Simulation summary

r2SCAN meta-GGA predicts that monoclinic Y3RuSn3 (No. 12) has an average volume per atom of 25.1 Å3/atom.